Simulation summary

- a free-standing (001) film of 6 cation layers cut from polar orthorhombic (Pca21) ZrO2, polar axis c, 1×2 cell, with 2 × (OH⁻ added on the positive face and H⁺ added on the negative face), doped with 1 La for Zr and 1 F for O per 53 Å² cell, dopants in the outermost cation layer at the polarization's negative face: r²SCAN+rVV10 (remark: not checked against measurements) closest La···F contact distance 2.87 Å, mean per-bond change in bond vector at large distances from the dopants 0.01 Å